- Na2CO3 (P63/mmc), +3% biaxial strain in the (0001) plane: HSE06@PBE computed band-gap energy 4.94 eV
- B3 Ga1 N4 (C2/m, monoclinic): TPSS computed band-gap energy 1.49 eV
- SrPbTi2O6 (P4mm), P4mm order with 67% unlike pairs: HSE06 computed band-gap energy 2.73 eV; vs measured: Pb0.5Sr0.5TiO3 (alloy): optical gap 3.55 eV (film)
- Al2 As1 Ga1 Sb2 (Pm, monoclinic), under +2.25% shear between [010] and [100]: PBE computed band-gap energy 0.36 eV
- BaSrZr2O6 (Imm2), at 8 GPa: HSE06@PBE computed band-gap energy 5.48 eV
- N1 Nb1 Ti1 (Pmn2_1, orthorhombic): PBEsol computed band-gap energy 0.00 eV
- HfTiNb2N4 (Pmm2): PW91 computed band-gap energy 0.00 eV
- C1 Ge2 Sn1 Ta2 (I-4m2, tetragonal): PBEsol computed band-gap energy 0.00 eV
- ordered Zn0.5Cd0.5Al2O4 (F-43m, cubic): HSE06 computed band-gap energy 5.04 eV
- C2 Si1 (P3m1, trigonal), ε_biax = -1.2% in the (0001) plane: HSE06@PBE computed band-gap energy 2.08 eV
- SbFeO3 (R3m): PBE computed band-gap energy 0.85 eV
- Cl4 Ni1 Pb1 (C2/m, monoclinic), ε_biax = -3% in the (100) plane: PBE computed band-gap energy 1.22 eV